{"formula": "free-standing Hf0.5Zr0.5O2 slab (parent phase: polar orthorhombic Pca21, orientation: (111), cation layers: 6)", "case": "polar axis c, Hf and Zr in alternate planes, with 1 × (OH⁻ added on the positive face and H⁺ added on the negative face), doped with 2 Gd for Hf and 1 O vacancy per 45 Å² cell, dopants in the outermost cation layer at the polarization's positive face", "xc": "r2SCAN on r2SCAN+rVV10 geometries", "remark": "not checked against measurements; includes a lasting rearrangement of the host; sensitive to the arrangement of H", "vacuum-level offset of the doped film minus that of the undoped film (positively polarized surface relative to negatively polarized surface) [eV]": -0.90}
{"formula": "unsupported (101) nanosheet comprising 6 cationic layers of t-ZrO2 (P42/nmc)", "case": "indexed on a 3.6 × 3.6 × 5.2 Å cell, with 2 H2O taken up on each face, doped with 2 Gd for Zr and 1 O vacancy per 45 Å² cell, dopants in the outermost cation layer", "xc": "PBEsol on r2SCAN+rVV10 geometries", "remark": "not checked against measurements; sensitive to the arrangement of H", "change in E_vac(dopant side) − E_vac(far side) due to doping [eV]": -1.15}